First-principles data

[r²SCAN+rVV10] ZrWS5 (space group Cmcm, no. 63): largest atom-resolved magnetic moment = 0.45 μ_B, spontaneous magnetization = 0.00 T, magnitude of the spin polarisation P at the Fermi energy = 0.00 %, E(lowest non-FM order) − E(FM) = -23 meV per magnetic atom